First-principles data

Sr6IrIn2 (P21/c) by DFT (r2SCAN) → mean Bader charge (Sr) 1.16 e, mean Bader charge (Ir) -2.31 e, mean Bader charge (In) -2.33 e
Ti₂V₂Al₃ (Cmmm, orthorhombic) by DFT (r2SCAN) → mean Bader charge (Ti) 0.77 e, mean Bader charge (V) -0.08 e, mean Bader charge (Al) -0.46 e
CaNiCu₂ (R3̄m, rhombohedral) by DFT (r2SCAN) → mean Bader charge (Ca) 1.40 e, mean Bader charge (Ni) -0.47 e, mean Bader charge (Cu) -0.47 e
Sr₂MnV₂O₈(OH) (P2₁, monoclinic) by r²SCAN+U → mean Bader charge (Sr) 1.69 e, mean Bader charge (Mn) 1.89 e, mean Bader charge (V) 2.26 e, mean Bader charge (O) -1.16 e, mean Bader charge (H) 0.65 e
Pt₃V₂S₈ (Pbam, orthorhombic) by DFT (r2SCAN) → mean Bader charge (Pt) 0.25 e, mean Bader charge (V) 1.57 e, mean Bader charge (S) -0.49 e
BaSr₃As₃ (P2₁3, cubic) by r²SCAN+rVV10 → mean Bader charge (Ba) 1.23 e, mean Bader charge (Sr) 1.39 e, mean Bader charge (As) -1.80 e
SrCeAg2F8 (Pmmm) by DFT (r2SCAN) → mean Bader charge (Ag) 0.85 e, mean Bader charge (Sr) 1.73 e, mean Bader charge (Ce) 2.63 e, mean Bader charge (F) -0.76 e
Sc₃Se (Pnma, orthorhombic) by DFT (r2SCAN) → mean Bader charge (Sc) 0.70 e, mean Bader charge (Se) -1.82 e
HfTiPd (P4/mmm, tetragonal) by DFT (r2SCAN) → mean Bader charge (Hf) 0.49 e, mean Bader charge (Ti) 0.97 e, mean Bader charge (Pd) -1.46 e
Ni₃InSn₅ (C2/m, monoclinic) by DFT (r2SCAN) → mean Bader charge (Ni) -0.63 e, mean Bader charge (In) 0.40 e, mean Bader charge (Sn) 0.30 e
K2Li2NpSe4 (C2/m) by r²SCAN+rVV10 → mean Bader charge (K) 0.81 e, mean Bader charge (Li) 0.87 e, mean Bader charge (Np) 1.90 e, mean Bader charge (Se) -1.32 e
RhAsS (Pmn2₁, orthorhombic) by DFT (r2SCAN) → mean Bader charge (Rh) 0.20 e, mean Bader charge (As) 0.35 e, mean Bader charge (S) -0.54 e
LiCaAlN₂ (P2₁/c, monoclinic) by DFT (r2SCAN) → mean Bader charge (Li) 0.85 e, mean Bader charge (Ca) 1.44 e, mean Bader charge (Al) 2.43 e, mean Bader charge (N) -2.36 e
CoTa2F12 (P-1) by r²SCAN+U+rVV10 → mean Bader charge (Co) 1.61 e, mean Bader charge (Ta) 3.28 e, mean Bader charge (F) -0.68 e
Nb4AlC2 (Cmcm) by DFT (r2SCAN) → mean Bader charge (Nb) 1.00 e, mean Bader charge (Al) -0.25 e, mean Bader charge (C) -1.88 e
Ni₂In₃ (P3̄m1, trigonal) by DFT (r2SCAN) → mean Bader charge (Ni) -0.45 e, mean Bader charge (In) 0.30 e
LaCoSb₂ (I4/mmm, tetragonal) by DFT (r2SCAN) → mean Bader charge (La) 1.52 e, mean Bader charge (Co) -0.20 e, mean Bader charge (Sb) -0.66 e
CuPO₃ (C2/m, monoclinic) by DFT (r2SCAN) → mean Bader charge (Cu) 0.74 e, mean Bader charge (P) 3.81 e, mean Bader charge (O) -1.52 e
Li₄IBrCl₂ (Pmn2₁, orthorhombic) by r²SCAN+rVV10 → mean Bader charge (Li) 0.90 e, mean Bader charge (I) -0.86 e, mean Bader charge (Br) -0.90 e, mean Bader charge (Cl) -0.92 e
Rb₃ClF₂ (Immm, orthorhombic) by r²SCAN+rVV10 → mean Bader charge (Rb) 0.87 e, mean Bader charge (Cl) -0.85 e, mean Bader charge (F) -0.88 e
C₃H₆O₂ (Pnma, orthorhombic) by r²SCAN+rVV10 → mean Bader charge (C) 0.49 e, mean Bader charge (H) 0.16 e, mean Bader charge (O) -1.21 e
Ra₂Ni(OH)₆ (P2₁/c, monoclinic) by r²SCAN+U → mean Bader charge (Ra) 1.66 e, mean Bader charge (Ni) 1.36 e, mean Bader charge (O) -1.32 e, mean Bader charge (H) 0.53 e
MgNiPt6 (P4/mmm) by DFT (r2SCAN) → mean Bader charge (Mg) 1.66 e, mean Bader charge (Ni) 0.57 e, mean Bader charge (Pt) -0.37 e
YBiWO₆ (P3̄1c, trigonal) by DFT (r2SCAN) → mean Bader charge (Y) 2.25 e, mean Bader charge (Bi) 2.08 e, mean Bader charge (W) 3.12 e, mean Bader charge (O) -1.24 e